Sc-Hf compound ScHf5 [P-62m], (10-10) surface, 14.3 Å thick by PBEsol => avg. NN distance rNN 3.030 Å, slab thickness d between the centres of the outermost atoms 12.40 Å, closest atom–atom distance 2.981 Å
gallium aluminum phosphide Ga2AlP3 [Imm2], (1 0 0) surface, 7.7 Å thick by SCAN => E_vac − E_CBM 4.24 eV
polydymite (trinickel tetrasulfide), Ga-on-Ni substitution (Ga_Ni) (6-fold site), 16.7% Ga substitution by WC => electronic DOS in a window of about ±0.4 eV centered on the Fermi energy 0.618 states/eV per atom
titanium mononitride, Bi-on-Ti substitution (Bi_Ti), site fraction 1/16 by PBEsol (remark: doubtful: it includes the strain energy of another functional's geometry) => energy of substitution 9.11 eV
GaIn2S3Se [P3m1], two-dimensional structure, 1L by LDA (remark: doubtful: it includes the strain energy of another functional's geometry) => formation enthalpy -0.52 eV/atom
indium aluminum oxide InAlO3 [R3c] by PBEsol => theoretical largest energy gap near the Fermi level 2.396 eV, theoretical energy gap between occupied and unoccupied states 2.396 eV
nickel monoaluminide, (110)-cut slab, about 12 Å thick, with silicon in place of the outermost aluminum by r2SCAN => electronic DOS in a window of about ±0.2 eV centered on the Fermi energy 0.374 states/eV per atom
ordered GeS0.5Se0.5 [Pmc2_1], two-dimensional structure, 1L by optB86b-vdW => E_vac − E_CBM 3.46 eV
Ru-Ni compound RuNi [P4/mmm], (1 0 1) surface, 4.2 Å thick by PBEsol => E_vac − EF 5.27 eV
ZnSiN2 [P3m1], neutral Zn vacancy, 36-atom cell, from the pure elements by PBE => defect formation energy 3.06 eV
CdZnPF [P-6m2], Ge substituting for P, 1 in 8 by PBE => electronic DOS in a window of about ±0.4 eV centered on the Fermi energy 0.124 states/eV per atom
PtS2Se2Sn [P3m1], neutral Sn-on-Pt antisite (Sn_Pt), relative to the pure elements, supercell of 24 atoms by PBE+D3(BJ) => defect formation energy -0.40 eV
ordered TiGe0.5Si1.5 [C2], neutral Si vacancy (V_Si) (next to 2 Ge, 3 Si and 5 Ti), relative to the pure elements, supercell of 36 atoms by r2SCAN (remark: doubtful: it includes the strain energy of another functional's geometry) => defect formation energy 2.01 eV
ordered Sc0.4In0.2Al0.4N(1 0 0) surface [C2/m], 8.8 Å thick by PBEsol => theoretical band gap Eg 0.26 eV
Bi2MnS2Te2 [R3m], two-dimensional structure, 1L by rev-vdW-DF2 => avg. NN distance rNN 2.816 Å, out-of-plane distance between the outermost atoms 10.23 Å, cell length a 4.104 Å
ordered SrCaSn0.25Ge0.75 [Pm] by PET-OMat-S (machine-learned potential) => bulk modulus B 30 GPa
strontium manganese arsenide SrMn2As2 [P-3m1], (11-20) surface, 7.9 Å thick by PBEsol (remark: not the ground state) => surface energy σ 0.92 J/m^2
Ta5Si3 [Fmmm], neutral Ta vacancy (4-fold site), 32-atom cell by LDA => average outward displacement of the defect's nearest neighbors -0.208 Å, largest host-atom relaxation distance 0.210 Å
AsNb4P5Ta2 [Imm2], Zr-on-Nb substitution (Zr_Nb) (site 4 of 4), 12.5% Zr substitution by HSEsol => theoretical energy gap between occupied and unoccupied states 0.000 eV
B2PSb(11-20) surface [P3m1], 6.9 Å thick by PBEsol => ionisation energy 4.85 eV
copper gallium tungsten oxide CuGaW2O8 [P2], F-on-O substitution (F_O) (site 4 of 4), site fraction 1/16 by BLYP => net magnetic moment of the simulation cell (spin only) 0.969 Bohr magnetons, largest local magnetic moment (spin contribution) 0.521 Bohr magnetons
zinc-blende cuprous chloride(1 1 0) surface, 3.8 Å thick by r2SCAN => avg. NN distance rNN 2.221 Å, slab thickness d between the centres of the outermost atoms 2.183 Å, closest atom–atom distance 2.221 Å
C3Ge2Sn [Cc], N-on-C substitution (N_C) (site 2 of 3), site fraction 1/18 by PBE => theoretical largest energy gap near the Fermi level 1.418 eV, theoretical energy gap between occupied and unoccupied states 0.000 eV
ordered Sn0.5Ge0.5N [Ima2] by HSE06@PBE => theoretical Eg^dir 2.174 eV